Crystal & Space group & Case & Theory & Single-atom nickel binding energy in the host [eV] & Partial atomic volume of a single added Ni atom [Å³] & Change in total cell magnetisation on addition of one nickel atom [Bohr magnetons] \\
\hline
Ge2 Pt3 & No. 62 & nickel interstitial (Ni_i) & r²SCAN & -0.34 & 7.5 & 0.00 \\
GaGe2Sb & I-42d & interstitial Ni & r2SCAN+rVV10 & -1.17 & 5.5 & 0.00 \\
MAX-phase Zr2GaC & - & nickel interstitial (Ni_i) & r²SCAN & 0.70 & 3.1 & 0.00 \\
N4 Zn1 Zr6 & No. 63 & nickel interstitial (Ni_i) & r²SCAN & -2.81 & 13.2 & 0.00 \\
Cu4 Hf3 Si2 & No. 189 & nickel interstitial (Ni_i) & r²SCAN & -1.96 & 15.7 & 0.00 \\
Zr2V2C3 & C2/m & interstitial Ni & r²SCAN & -1.80 & 10.9 & 0.00 \\
beta-Ga2Se3 & Cc & interstitial Ni & r²SCAN & -0.92 & 2.7 & 0.00 \\
Sr3W2O9 & C2/c & interstitial Ni & r²SCAN & -2.91 & 14.9 & 0.00 \\